First-principles data

the gas-phase ion-pair formation e⁻ + SiBr3I → SiBr3⁺ + I⁻ + e⁻ by B2GP-PLYP-D3(BJ)//ωB97X-D3(BJ) (remark: not checked against measurements) → thermochemical threshold energy at 0 K 7.60 eV
electron-impact ion-pair formation of B⁺ and O⁻ from gas-phase BO by PBE0-D3(BJ)//ωB97X-D3(BJ) (remark: not checked against measurements) → thermochemical threshold energy at 0 K 15.60 eV
gas-phase ion-pair formation e⁻ + SiMeF3 → SiMeF2⁺ + F⁻ + e⁻ by B2GP-PLYP-D3(BJ)//ωB97X-D3(BJ) (remark: not checked against measurements) → thermochemical threshold energy at 0 K 11.28 eV
the gas-phase dissociative ionization e⁻ + PO → P + O⁺ + 2 e⁻ by ωB97M-V//ωB97X-D3(BJ) (remark: not checked against measurements; unsure, as CCSD(T) disagrees) → thermochemical threshold energy at 0 K 20.02 eV
gas-phase dissociative ionization e⁻ + dmbd → CH3C(CH2)C(CH)CH3 + H⁺ + 2 e⁻, parent molecule: 2,3-dimethyl-1,3-butadiene by PBE0-D3(BJ)//ωB97X-D3(BJ) → thermochemical threshold energy at 0 K 18.24 eV
gas-phase dissociative electron attachment e⁻ + Ge(vinyl)2 → Ge(vinyl)⁻ + C2H3 by r²SCAN-D4//ωB97X-D3(BJ) (remark: not checked against measurements) → thermochemical threshold energy at 0 K 1.76 eV
the gas-phase dissociative electron attachment e⁻ + Rh(NH2)(chd) → Rh(chd) + NH2⁻, chd: 1,3-cyclohexadiene by r²SCAN-D4//ωB97X-D3(BJ) (remark: not checked against measurements) → thermochemical threshold energy at 0 K 3.12 eV
gas-phase dissociative electron attachment e⁻ + GeMe2(vinyl) → GeMe2⁻ + C2H3 by PBE0-D3(BJ)//ωB97X-D3(BJ) (remark: not checked against measurements) → thermochemical threshold energy at 0 K 1.94 eV